Simulation summary

trigonal Br3 Rb1 V1 [P-3c1, no. 165] / r2SCAN+U+rVV10 / Rb 4p orbital occupancy per atom: 6.0 / occupied Rb 4p band center relative to the valence band maximum: -10.80 eV / V 3d orbital occupancy per atom: 3.7 / occupied V 3d band center relative to the valence band maximum: -0.92 eV / Br 4p orbital occupancy per atom: 5.6 / occupied Br 4p band center relative to the valence band maximum: -2.96 eV
tetragonal O1 Sn2 Zr6 [P4/mnc, no. 128] / DFT-r2SCAN / Zr 4d orbital occupancy per atom: 3.1 / occupied Zr 4d band centre relative to E_F: -1.63 eV / Sn 5s orbital occupancy per atom: 1.3 / occupied Sn 5s band centre relative to E_F: -8.20 eV / Sn 5p orbital occupancy per atom: 3.0 / occupied Sn 5p band centre relative to E_F: -3.03 eV
KHgSnBr5 [C2/c] / r2SCAN+rVV10 / K 3p orbital occupancy per atom: 6.0 / occupied K 3p band center relative to the valence band maximum: -13.27 eV / Hg 5d orbital occupancy per atom: 10 / occupied Hg 5d band center relative to the valence band maximum: -6.66 eV / Sn 5s orbital occupancy per atom: 2.0 / occupied Sn 5s band center relative to the valence band maximum: -5.07 eV
tetragonal F6 Hg1 Li1 Pd1 [P42nm, no. 102] / DFT-r2SCAN / Hg 5d orbital occupancy per atom: 9.9 / occupied Hg 5d band center relative to the valence band maximum: -4.75 eV / Pd 4d orbital occupancy per atom: 7.9 / occupied Pd 4d band center relative to the valence band maximum: -2.94 eV / F 2p orbital occupancy per atom: 5.6 / occupied F 2p band center relative to the valence band maximum: -3.80 eV
tetragonal Ba1 Mg2 Pb2 [P4/nmm, no. 129] / DFT-r2SCAN / Ba 5p orbital occupancy per atom: 6.0 / occupied Ba 5p band centre relative to E_F: -14.18 eV / Pb 6s orbital occupancy per atom: 1.8 / occupied Pb 6s band centre relative to E_F: -8.66 eV / Pb 6p orbital occupancy per atom: 3.9 / occupied Pb 6p band centre relative to E_F: -1.92 eV
CsKVBr6 [Cm] / r2SCAN+U+rVV10 / Br 4p orbital occupancy per atom: 5.5 / occupied Br 4p band center relative to the valence band maximum: -1.69 eV
monoclinic Ga2 Pd3 Sc2 [C2/m, no. 12] / DFT-r2SCAN / Sc 3d orbital occupancy per atom: 1.7 / occupied Sc 3d band centre relative to E_F: -2.28 eV / Pd 4d orbital occupancy per atom: 9.3 / occupied Pd 4d band centre relative to E_F: -3.59 eV / Ga 4s orbital occupancy per atom: 1.1 / occupied Ga 4s band centre relative to E_F: -6.97 eV
orthorhombic Ca2 S4 Zr1 [Pbam, no. 55] / DFT-r2SCAN / Zr 4d orbital occupancy per atom: 2.5 / S 3p orbital occupancy per atom: 5.1 / occupied S 3p band center relative to the valence band maximum: -2.03 eV